LiCrS2 [C2/m], Ni incorporated on the Cr sublattice (NiCr), 1 out of 8 by GGA-PBEsol -> unit-cell parameter a 5.838 angstrom, lattice parameter b 3.442 angstrom, cell length c 5.913 angstrom, average distance from the dopant site to its 6 nearest neighbors 2.326 angstrom, relative change in mean atomic volume -0.443 %
SnSiGe2 [R3m] by GGA-PBEsol -> unit-cell parameter a 4.121 angstrom, cell length c 20.27 angstrom
BiSb5Se2Te7 [Cm] by r²SCAN+D3(BJ) -> unit-cell parameter a 20.69 angstrom, lattice parameter b 4.242 angstrom, cell length c 14.17 angstrom, crystal density 6.456 g/cm3, average nearest-neighbour interatomic distance 2.962 angstrom, angle β between the conventional lattice vectors a and c 129.4 deg
lautite (CuAsS) [Pnma], P substituting for As, 25% P by r²SCAN -> unit-cell parameter a 11.28 angstrom, lattice parameter b 3.727 angstrom, cell length c 5.366 angstrom, average distance from the dopant site to its 4 nearest neighbors 2.303 angstrom, relative change in mean atomic volume -2.462 %
Ga6SbBi5 [Pmm2] by r²SCAN -> unit-cell parameter a 4.467 angstrom, lattice parameter b 13.45 angstrom, cell length c 6.288 angstrom
Cu3NbSe4 [P-42m], Sb substituting for Nb, under -3% of biaxial strain in the (001) plane (on the ordered crystal's own axes), 1 in 4 by GGA-PBEsol -> unit-cell parameter a 5.426 angstrom, cell length c 5.672 angstrom, average distance from the dopant site to its 10 nearest neighbors 2.684 angstrom, relative change in mean atomic volume -0.023 %
delta′-niobium nitride, Zr incorporated on the Nb sublattice (ZrNb), 1 out of 18 by GGA-PBE -> unit-cell parameter a 2.993 angstrom, cell length c 5.560 angstrom, average distance from the dopant site to its 6 nearest neighbors 2.259 angstrom, relative change in mean atomic volume 0.631 %
ordered Ge1.5Si1.5N4 [Pm], O incorporated on the N sublattice (ON) (site 6 of 8), 6.25% O doping by GGA-PBEsol -> unit-cell parameter a 7.884 angstrom, lattice parameter b 3.008 angstrom, cell length c 7.943 angstrom, average distance from the dopant site to its 3 nearest neighbors 1.888 angstrom, relative change in mean atomic volume 1.289 %